Calculated properties

formula, symmetry, system, functional, remark, result
periclase (magnesium oxide), -, "Hᵢ–Na_{Mg} complex, charge -1, spin 1/2, about C3v symmetry, nucleus: Mg with 6 O at 2.05 to 2.14 Å, 3.45 Å from the atom with the most spin, mean of 6 alike", DD-PBE0 on HSE06 geometries, this charge is never the stable one, e²qQ/h for ²⁵Mg -2.67 MHz; spin-up minus spin-down electron count in the atom's Voronoi cell 0.001 electrons
"PtSSe/HfS₂ stack with the upper layer slid 1/6 of the long diagonal away from AbC CaB stacking, PtSSe uppermost in S-Pt-Se order from the bottom", -, "site labels read bottom to top with capitals for anions, layers strained to one common lattice, AbC AbC stacking at 1/3", r2SCAN+rVV10, not checked against measurements, relative energy with respect to AbC AbC stacking 59.00 meV per unit cell; interlayer distance between facing atomic planes 3.352 Å; electrostatic potential of the top vacuum region relative to the bottom one 738.4 mV
cubic silicon, Fd-3m, "Be_i at the core of the undissociated 60° dislocation, Burgers vector 1/2⟨110⟩, line along ⟨110⟩, glide plane (111), core structure: glide set, with a 5/7 ring and its core atoms paired along the line, one defect per 15.4 Å of line", DFT (r2SCAN), this method missed its lab check; the clean dislocation would itself be charged, "Eb to the dislocation (Eb > 0 attractive), EF at midgap, q_core = 0, q_bulk = +1 1.35 eV"
uncovered (110) face of tantalum, -, "C atom (in C2H6Ga; bonded to 3 H and Ga, and to Ta of the surface) of the adsorbed product of the step GaMe3 → GaMe2* + Me*, 0.81 nm⁻² coverage", RPBE ΔSCF on r2SCAN+rVV10 geometries, "its lab check passed, but had no case like this; the product may have lower forms", "C 1s BE (vs. EF, one-point calibration to experiment) 283.68 eV"
clean Pt(111) single-crystal surface, -, "ordered monolayer of the phosphonic acid C11H23O3P (R-PO(OH)2 → RPO3H* + ½ H2, R = undec-10-enyl), coverage 3.75 molecules nm⁻², 1 per surface cell", BEEF-vdW on rev-vdW-DF2 geometries, not checked against measurements, monolayer formation energy per molecule from the uncoated substrate and the vapor (negative values favorable) -0.93 eV; work function Φ of the uncoated substrate 5.92 eV
a 4-atom Sb cluster on α-cristobalite SiO2(101) with 2.4 OSiMe3 and 2.4 OH per nm², -, "lowest form found, unreacted with the surface", rev-vdW-DF2, the same calculation in r2SCAN+rVV10 missed its lab check; an atom lies within the surface; may include a change of the surface itself; includes the cost of raising sunken adatoms to the surface, cluster binding energy per atom vs. separated adatoms on the surface (positive = bound) 2.28 eV
O_i point defect near the interface of a-ZrO₂ on a-Al₂O₃, -, "host a-Al₂O₃, depth from interface 2: 5.1 Å, bonded neighbors: 2 O at q = +2, 3 Al at q = -2, Fermi level: VBM of a-ZrO₂, reservoir: O₂ molecules", DFT (r2SCAN), one site in one model; the defect moves or rebonds away from this site; not converged with the cell's size; not checked against measurements, formation energy (q = -2) 3.21 eV
non-crystalline In₂O₃, -, "mean spectrum of 8 random O atoms, pristine, quenched model 6, 1 eV broadening, energies calibrated against the measured ZnO peak", r2SCAN with a full core hole, not checked against measurements; a learned potential made the glass, "maximum cross-section σ_max of the 1st of 2 O K-edge absorption peaks 1.13 Mb; σ_peak (O K-edge, 2nd of 2 peaks) 0.68 Mb"
wurtzite aluminum nitride, -, "Ir_{Al} defect, charge -1, spin 3/2, about C3v symmetry, nucleus: Ir with 4 N at 2.10 to 2.14 Å, part of the defect and with the most spin", r2SCAN on HSE06 geometries, "transition-metal guests' couplings missed their lab check; the orbital term is left out, and may be large; the isotropic part lacks core polarization; in a test radical the isotropic part was over 25% off the all-electron value", anisotropic ¹⁹³Ir hyperfine constant b (A∥ = a + 2b) 1.10 MHz
"H₃PO₄-aided aqueous hydrolysis of Si-O in Si(CH₂SiH₃)(OH)₂-OSiH₃, a cluster model of a low-κ film or a silane monolayer", -, "1 M etchant, 3 more waters treated explicitly, associative channel", PBE0-D3(BJ)/SMD//B3LYP-D4, this method missed its lab check, "ΔG(separated reactants → reactant complex) at 25 °C 9.7 kJ mol⁻¹; G_rel of the intermediate (adduct, 25 °C, separated reactants as reference) 94.7 kJ mol⁻¹; ΔG(separated reactants → product complex) at 25 °C 20.3 kJ mol⁻¹"
single platinum adatom on gold (111) subjected to 1.5% in-plane biaxial compression, -, -, r2SCAN+rVV10, -, "shortest interatomic distance to Au at the top of the lowest hopping barrier 2.57 Å; transition-state height above the clean surface's topmost atom, for the lowest-barrier hop 1.87 Å; q_Bader at the saddle point of the easiest hop -0.15 e; absolute value of the Hirshfeld-projected spin moment on the adatom, easiest-hop TS 0.00 μB"
β-Si3N4(0001) with 6.0 Cl and 6.0 NH per nm², -, "etch step (*N)2(*NH)SiCl + HCl(g) + H2O(g) → (*N)2SiCl2···*NH2 + H2O(g) (HCl adding across the Si-N back bond (to *NH), with H2O as the proton's relay), 1.50 nm² cell", r2SCAN+rVV10, one edge is a state of the slab's back, "calculated thin-slab bandgap (before the etch step, surface states included) 4.57 eV; calculated gap between the highest occupied and lowest unoccupied levels of the thin slab, surface states included, after the step and loss of any gaseous product 4.29 eV"